Simulation summary

crystal, symmetry, theory, formation energy per fluorine atom in the random phase approximation [eV]
SrIrF6, R-3, derived from the RPA on formation and cohesion (on r²SCAN's orbitals), -3.29